Computed values

Sc₄CoIn₃ (P4/mmm) | r2SCAN | Sc 3d PDOS at E_F (states/eV/Sc atom) 0.52 | Co 3d PDOS at E_F (states/eV/Co atom) 0.13 | In 5s PDOS at E_F (states/eV/In atom) 0.023 | In 5p PDOS at E_F (states/eV/In atom) 0.19